DFT results

GGA-PBEsol gives tetragonal CHfNZr (P4/mmm, tetragonal) (remark: doubtful: it includes the strain energy of another functional's geometry) a ΔEf of -1.51 eV atom⁻¹.